Calculated properties

Task: estimate the LDA result for tetragonal KCa2Y2ZrSb2Te2Cl (No. 129).
Answer: bulk elastic modulus 51 GPa

Q: What does r2SCAN give for rhombohedral AlTiO3 (No. 148)?
A: The bulk elastic modulus is 237 GPa.